Calculated properties

- CsNa2F3 [Immm]: HSE06 hybrid DFT energy of formation -2.8 eV/atom
- Y6AsSb5 [C2/m]: DFT (PBEsol) energy of formation -1.3 eV/atom
- YPtSn [P-62m], (10-10) surface, 19.3 Å film: SOGGA density of states within about 0.2 eV of the Fermi level 0.471 states/eV per atom
- Sb5Se8 [F-43m], (001) surface, 17.5 Å film: r2SCAN meta-GGA (remark: doubtful: the cells may differ in a second way, such as a distortion that only some of them made, so their differences needn't come from the stated change) work function 4.7 eV